Calculated properties

## an isolated pair of neutral Li and Na atoms, lowest electronic state found, classical scattering by the repulsive part of the potential, Na striking Li at rest, by laboratory energy
scalar-relativistic r2SCAN results
remark: not checked against measurements
Sn(E = 431 eV): 190 eV Å²
Sn(E = 1294 eV): 247 eV Å²
Sn(E = 4313 eV): 256 eV Å²
Sn(E = 12938 eV): 233 eV Å²

## amorphous In-Zn oxide (In:Zn = 1:3), O atom (bonded to 1 In and 3 Zn at 1.93 to 2.09 Å), defect-free, quenched sample 1
HSE06 on r2SCAN geometries results
remark: such values missed their lab check; a learned potential made the glass
¹⁷O quadrupole coupling C_Q (eQV_zz/h): -2.34 MHz